According to r²SCAN, K₂Na(NH₂)₃ in P4₂/m has an ε(0) of 8.7.
At the r²SCAN level, HfF₄ in C2/c shows an ε(0) of 10.8.
At the r2SCAN and HSE06 level, YCrS₃ in Pnma shows an ε(0) of 17.5.
According to r2SCAN and r2SCAN+rVV10, Ca₅Sn₂As₆ in Pbam has an ε(0) of 19.4.
At the r²SCAN level, perovskite SrHfS3 in Pnma shows an ε(0) of 38.2.
According to r2SCAN and r2SCAN+rVV10, TeO₂ in Pnma has an ε(0) of 76.7. As measured, TeO2 (P41212) has a static permittivity of 23.4 (single crystal, 298 K).
At the r2SCAN+U and HSE06 level, O3-NaVS₂ in R3̄m shows an ε(0) of 12.2.
At the r2SCAN+U and HSE06 level, InCrWO₆ in P3̄1c shows an ε(0) of 21.1.
According to r2SCAN+U and HSE06, clinopyroxene CaFeGe₂O₆ has an ε(0) of 10.5.
At the r2SCAN and r2SCAN+rVV10 level, Bi₃SbS₆ in P2₁/m shows an ε(0) of 68.4.
According to r²SCAN, AgZnGaF₆ in P3̄1c has an ε(0) of 6.2.
At the r²SCAN level, CaY₂O₄ in Fd3̄m shows an ε(0) of 12.6.
At the r2SCAN+U+rVV10 and HSE06 level, CsWCl₆ in C2/c shows an ε(0) of 6.3.
According to r²SCAN, Rb2CO3 in P21/c has an ε(0) of 6.4. When it is measured, the static permittivity is 6.7 (292 K, at 0.167 MHz).
At the r2SCAN and HSE06 level, Cs₃PuO₄(OH)₂·3H₂O in C2/c shows an ε(0) of 7.2.
At the r²SCAN level, ScWN₃ in R3c shows an ε(0) of 67.4.
According to r2SCAN and r2SCAN+rVV10, SrS3 in Aea2 has an ε(0) of 10.7.
At the r²SCAN level, Na₂C₂O₄N₈·3H₂O in C2 shows an ε(0) of 5.0.
At the r2SCAN and r2SCAN+rVV10 level, CaLaAsS in R3m shows an ε(0) of 19.7.
According to r²SCAN, Ga₄SnO₈ in C2/m has an ε(0) of 9.7.
At the r²SCAN level, Zn3WN4 in I-42m shows an ε(0) of 12.6.
According to r²SCAN, RuP₃ in P1̄ has an ε(0) of 20.6.
At the r2SCAN and HSE06 level, SrZnIrO₅ in C2/c shows an ε(0) of 23.7.
According to r2SCAN and r2SCAN+rVV10, PbC₁₂N₄H₁₀Cl₂ in P1̄ has an ε(0) of 6.5.